Computed values

Calculations on an anatase cell of 16 TiO₂ units with erbium replacing 1 of the titanium atoms and 1 H in the interstices (lowest arrangement found, stress-free, space group Pm) with r²SCAN+rVV10 (remark: not checked against measurements) yield a shortest lattice constant of 3.796 Å, a middle lattice constant of 3.797 Å, a longest lattice constant of 9.695 Å, a volume per formula unit of 34.93 Å³ and a largest displacement from an ideal site of 0.54 Å. With r²SCAN+rVV10, we obtain for the 16-formula-unit cell of α-PbO₂-phase TiO₂ containing 2 La and 1 W in place of Ti atoms (lowest arrangement found, stress-free, space group P1) (remark: not checked against measurements; the α-PbO2-type cell is partly reconstructed; the α-PbO2-type cell's phonons weren't tested) a shortest lattice constant of 4.641 Å, a middle lattice constant of 5.169 Å, a longest lattice constant of 5.585 Å, a volume per formula unit of 33.43 Å³ and a largest displacement from an ideal site of 0.77 Å. With r²SCAN+rVV10, we obtain for anatase TiO₂ co-doped with 1 La on Ti and 1 Cl on O sites per 16 formula units (lowest arrangement found, stress-free, space group P1) (remark: not checked against measurements) a shortest lattice constant of 3.774 Å, a middle lattice constant of 3.833 Å, a longest lattice constant of 10.365 Å, a volume per formula unit of 37.46 Å³ and a largest displacement from an ideal site of 0.83 Å.